| compound | case | theory | remark | result |
|---|---|---|---|---|
| wurtzite Al0.75Sc0.25N with 2.08% Y on the cation sublattice | stress-free, one quasi-random Al35Sc12YN48 cell | r2SCAN+rVV10 | this method missed its lab check | high-frequency dielectric constant perpendicular to the c axis 4.86; optical dielectric constant along the c-axis 5.06 |
| tetragonal (P42/nmc) Hf0.5Zr0.5O2 with V on 6.25% of the cation sites and N on 3.12% of the anion sites | stress-free, one quasi-random Hf15Zr15V2O62N2 cell | HSE06 | not checked against measurements; the tetragonal cell is distorted, and is tetragonal only on average | shortest axis of the pseudocubic unit cell 5.059 Å; intermediate pseudocubic lattice constant 5.069 Å; long-axis lattice parameter of the pseudocubic cell 5.215 Å |
| Mn in place of one Cu atom in the top plane of the Cu(110) surface | - | r2SCAN+rVV10 on rescaled rev-vdW-DF2 geometries | the same calculation in rev-vdW-DF2 missed its lab check on pure metals | E_sub (vs. free Mn atom and solid Cu) -3.56 eV; E_seg (vs. equivalent site 3.7 Å deep, negative when this site is preferred) -0.27 eV |
| Zr–Mo pair (neutral atoms, isolated) | lowest electronic state found, relative to the separate atoms | scalar-relativistic PBE0 | not checked against measurements | two-body interaction energy at 0.3 Å separation 10157.3 eV; two-body interaction energy at 0.35 Å separation 6860.0 eV; two-body interaction energy at 0.4 Å separation 4887.5 eV; two-body interaction energy at 0.45 Å separation 3443.7 eV; two-body interaction energy at 0.5 Å separation 2464.9 eV; two-body interaction energy at 0.6 Å separation 1371.6 eV |